{"compound": "Ni3Al", "space_group": "Cmmm", "method": "LDA", "average volume per atom [Å^3/atom]": 11}
{"compound": "VNiSb", "space_group": "Pnma", "system": "in the VNiAs lattice", "method": "PBEsol+DMFT", "long-time d-shell moment in the paramagnet (maximum over sites) [μ_B]": 0.507, "maximum equal-time d-shell moment [μ_B]": 2.000, "QP mass enhancement": 1.498}
{"compound": "FeTeCl7", "space_group": "P1", "method": "rev-vdW-DF2", "ΔEf [eV per atom]": -0.8}
{"compound": "Y2Ga4ScAlN8", "space_group": "Amm2", "system": "-3% strain along the [001] axis, no transverse cell relaxation", "method": "DD-r²SCANH", "photon energy at which the absorption coefficient reaches 10 μm⁻¹ [eV]": 4.393, "reflectance at 589 nm [%]": 16.93, "589 nm refractive index": 2.398, "k at 589 nm": 0.000, "193 nm refractive index": 2.970, "k at 193 nm": 1.482}
{"compound": "VNi2Si3", "space_group": "R3m", "method": "PET-OMat-S (machine-learned potential)", "elastic tensor component C44 [GPa]": 59.01, "Poisson's ratio νH in the Hill approximation": 0.314, "polycrystalline longitudinal sound velocity [km/s]": 6.696, "S-wave velocity of the polycrystalline material [km/s]": 3.487, "Debye temperature from elastic wave velocities [K]": 488.3}
{"compound": "AgPd2Zn", "space_group": "Fm-3m", "method": "r²SCAN", "average volume per atom [Å^3/atom]": 15}
{"compound": "MoCu5", "space_group": "P-62m", "system": "in the MoNi5 lattice", "method": "TM", "remark": "doubtful: the cell isn't fully relaxed", "electronic DOS in a window of about ±0.2 eV centered on the Fermi energy [states/eV per atom]": 0.431}
{"compound": "MnCoPtAl", "space_group": "F-43m", "method": "SevenNet-l3i5 (machine-learned potential)", "average volume per atom [Å^3/atom]": 13}
{"compound": "Pd3Si4", "space_group": "C2/m", "system": "+2% biaxial strain in the (001) plane", "method": "r²SCAN", "longest Si–neighbour distance in the first coordination sphere [Å]": 2.782, "εzz (z normal to the (001) plane) [%]": -1.991}
{"compound": "ScNi4Zn", "space_group": "F-43m", "method": "MACE-MPA-0 (machine-learned potential)", "average volume per atom [Å^3/atom]": 13}
{"compound": "TlSiP", "space_group": "R3m", "method": "BLYP", "ΔEf [eV per atom]": 0.2}
{"compound": "In5B2P5As2", "space_group": "Imm2", "method": "PBEsol", "average volume per atom [Å^3/atom]": 22}
{"compound": "Pt4CuZn3", "space_group": "I4/mmm", "method": "PET-OMat-S (machine-learned potential)", "incompressibility [GPa]": 176}
{"compound": "InSnSb", "space_group": "P63mc", "method": "PBEsol", "ΔEf [eV per atom]": 0.0}
{"compound": "K2PbMnV2O8", "space_group": "P-3m1", "method": "HSE06", "calculated electronic band gap [eV]": 4.0}
{"compound": "Zn4SSeTe2", "space_group": "I-42m", "method": "Stillinger-Weber (force field)", "average volume per atom [Å^3/atom]": 25}